Simulation summary

crystal; space group; system; method; remark; result
rock-salt CdO; -; electrons as charge carriers; r²SCAN with spin–orbit coupling; The undoped crystal's own electrons and holes change the coefficient by 10 μV/K or more up to 10¹⁸ per cm³ at 300 K, up to 10¹⁹ at 600 K and up to 10¹⁹ at 900 K, and the second set's often at heavier doping and lower temperature too. Those values hang on the gap, and on giving electrons and holes the same relaxation time. r2SCAN usually makes a gap too narrow. HSE06 gives these bands a gap of 0.88 eV; "Seebeck coefficient α for a doping density of 1e+18/cm³ at 600 K -15 μV/K; Seebeck coefficient α for a doping density of 1e+19/cm³ at 600 K -45 μV/K; Seebeck coefficient α for a doping density of 1e+20/cm³ at 600 K -47 μV/K"
Ba2 O1 Sn1 Sr1; #74; p-type transport; r²SCAN with spin–orbit coupling; The undoped crystal's own electrons and holes change the coefficient by 10 μV/K or more up to 10¹⁹ per cm³ at 300 K, up to 10²⁰ at 600 K and up to 10²⁰ at 900 K, and the second set's often at heavier doping and lower temperature too. Those values, of which some even have their sign reversed, hang on the overlap, and on giving electrons and holes the same relaxation time. r2SCAN can close a real gap. HSE06 gives these bands no gap; "Seebeck coefficient α for a doping density of 1e+18/cm³ at 600 K 9 μV/K; Seebeck coefficient α for a doping density of 1e+19/cm³ at 600 K 35 μV/K; Seebeck coefficient α for a doping density of 1e+20/cm³ at 600 K 91 μV/K; Seebeck coefficient α for a doping density of 1e+21/cm³ at 600 K 55 μV/K"
B1 F4 In1; #62; electrons as charge carriers; r²SCAN with spin–orbit coupling; -; "Seebeck coefficient α for a doping density of 1e+18/cm³ at 600 K -619 μV/K; Seebeck coefficient α for a doping density of 1e+19/cm³ at 600 K -421 μV/K; Seebeck coefficient α for a doping density of 1e+20/cm³ at 600 K -230 μV/K; Seebeck coefficient α for a doping density of 1e+21/cm³ at 600 K -86 μV/K"
PbCl2-type BaF₂; -; p-type transport; r²SCAN with spin–orbit coupling; The holes are so heavy that they may hop rather than move in bands, which the calculation assumes; "Seebeck coefficient α for a doping density of 1e+18/cm³ at 600 K 858 μV/K; Seebeck coefficient α for a doping density of 1e+19/cm³ at 600 K 660 μV/K; Seebeck coefficient α for a doping density of 1e+20/cm³ at 600 K 462 μV/K; Seebeck coefficient α for a doping density of 1e+21/cm³ at 600 K 266 μV/K"
N3 Sc1 W1; #11; p-type transport; r²SCAN with spin–orbit coupling; -; "Seebeck coefficient α for a doping density of 1e+18/cm³ at 600 K 757 μV/K; Seebeck coefficient α for a doping density of 1e+19/cm³ at 600 K 559 μV/K; Seebeck coefficient α for a doping density of 1e+20/cm³ at 600 K 361 μV/K; Seebeck coefficient α for a doping density of 1e+21/cm³ at 600 K 173 μV/K"
O2 S1 Sr2 Te1 Zn2; #156; p-type transport; r²SCAN with spin–orbit coupling; The undoped crystal's own electrons and holes change the coefficient by 10 μV/K or more up to 10¹⁸ per cm³ at 900 K, and the second set's often at heavier doping and lower temperature too. Those values hang on the gap, and on giving electrons and holes the same relaxation time. r2SCAN usually makes a gap too narrow. HSE06 gives these bands a gap of 1.30 eV; "Seebeck coefficient α for a doping density of 1e+18/cm³ at 600 K 485 μV/K; Seebeck coefficient α for a doping density of 1e+19/cm³ at 600 K 287 μV/K; Seebeck coefficient α for a doping density of 1e+20/cm³ at 600 K 100 μV/K"
Al1 In1 Se3 Te1 Zn1; #1; p-type transport; HSE06 with spin–orbit coupling; -; "Seebeck coefficient α for a doping density of 1e+18/cm³ at 600 K 574 μV/K; Seebeck coefficient α for a doping density of 1e+19/cm³ at 600 K 379 μV/K; Seebeck coefficient α for a doping density of 1e+20/cm³ at 600 K 206 μV/K; Seebeck coefficient α for a doping density of 1e+21/cm³ at 600 K 92 μV/K"
Ba3Si2B6O16; P-1; electrons; r²SCAN with spin–orbit coupling; -; "Seebeck coefficient α for a doping density of 1e+18/cm³ at 600 K -525 μV/K; Seebeck coefficient α for a doping density of 1e+19/cm³ at 600 K -328 μV/K; Seebeck coefficient α for a doping density of 1e+20/cm³ at 600 K -150 μV/K; Seebeck coefficient α for a doping density of 1e+21/cm³ at 600 K -52 μV/K"
α-PbO; #129; electrons as charge carriers; r²SCAN with spin–orbit coupling; -; "Seebeck coefficient α for a doping density of 1e+18/cm³ at 600 K -511 μV/K; Seebeck coefficient α for a doping density of 1e+19/cm³ at 600 K -314 μV/K; Seebeck coefficient α for a doping density of 1e+20/cm³ at 600 K -136 μV/K"
chalcopyrite AgInTe₂; -; electrons as charge carriers; r²SCAN with spin–orbit coupling; The undoped crystal's own electrons and holes change the coefficient by 10 μV/K or more up to 10¹⁸ per cm³ at 900 K, and the second set's often at heavier doping and lower temperature too. Those values hang on the gap, and on giving electrons and holes the same relaxation time. r2SCAN usually makes a gap too narrow. HSE06 gives these bands a gap of 0.79 eV; "Seebeck coefficient α for a doping density of 1e+18/cm³ at 600 K -242 μV/K; Seebeck coefficient α for a doping density of 1e+19/cm³ at 600 K -102 μV/K"
beta-BaZn₂As₂; #139; electrons as charge carriers; r²SCAN with spin–orbit coupling; The undoped crystal's own electrons and holes change the coefficient by 10 μV/K or more up to 10¹⁹ per cm³ at 300 K, up to 10¹⁹ at 600 K and up to 10²⁰ at 900 K, and the second set's often at heavier doping and lower temperature too. Those values hang on the overlap, and on giving electrons and holes the same relaxation time. r2SCAN can close a real gap. HSE06 gives these bands a gap of 0.27 eV; "Seebeck coefficient α for a doping density of 1e+18/cm³ at 600 K -35 μV/K; Seebeck coefficient α for a doping density of 1e+19/cm³ at 600 K -71 μV/K; Seebeck coefficient α for a doping density of 1e+20/cm³ at 600 K -88 μV/K"
B1 Ca2 N3 Sr1; #123; electrons as charge carriers; HSE06 with spin–orbit coupling; -; "Seebeck coefficient α for a doping density of 1e+18/cm³ at 600 K -464 μV/K; Seebeck coefficient α for a doping density of 1e+19/cm³ at 600 K -270 μV/K; Seebeck coefficient α for a doping density of 1e+20/cm³ at 600 K -105 μV/K"
Ba2 S4 Ti1; #62; p-type transport; r²SCAN with spin–orbit coupling; -; "Seebeck coefficient α for a doping density of 1e+18/cm³ at 600 K 700 μV/K; Seebeck coefficient α for a doping density of 1e+19/cm³ at 600 K 503 μV/K; Seebeck coefficient α for a doping density of 1e+20/cm³ at 600 K 311 μV/K; Seebeck coefficient α for a doping density of 1e+21/cm³ at 600 K 140 μV/K"
Ag2 Ga1 In1 Se2 Te2; #5; p-type transport; r²SCAN with spin–orbit coupling; The undoped crystal's own electrons and holes change the coefficient by 10 μV/K or more up to 10¹⁸ per cm³ at 600 K and up to 10¹⁹ at 900 K, and the second set's often at heavier doping and lower temperature too. Those values, of which some even have their sign reversed, hang on the gap, and on giving electrons and holes the same relaxation time. r2SCAN usually makes a gap too narrow. HSE06 gives these bands a gap of 0.99 eV; "Seebeck coefficient α for a doping density of 1e+18/cm³ at 600 K 564 μV/K; Seebeck coefficient α for a doping density of 1e+19/cm³ at 600 K 395 μV/K; Seebeck coefficient α for a doping density of 1e+20/cm³ at 600 K 214 μV/K; Seebeck coefficient α for a doping density of 1e+21/cm³ at 600 K 85 μV/K"
In1 Na1 O2; #166; electrons as charge carriers; HSE06 with spin–orbit coupling; -; "Seebeck coefficient α for a doping density of 1e+18/cm³ at 600 K -431 μV/K; Seebeck coefficient α for a doping density of 1e+19/cm³ at 600 K -239 μV/K; Seebeck coefficient α for a doping density of 1e+20/cm³ at 600 K -84 μV/K"
Ruddlesden–Popper Sr₄Ti₃O₁₀; -; p-type transport; r²SCAN with spin–orbit coupling; -; "Seebeck coefficient α for a doping density of 1e+18/cm³ at 600 K 798 μV/K; Seebeck coefficient α for a doping density of 1e+19/cm³ at 600 K 600 μV/K; Seebeck coefficient α for a doping density of 1e+20/cm³ at 600 K 403 μV/K; Seebeck coefficient α for a doping density of 1e+21/cm³ at 600 K 212 μV/K"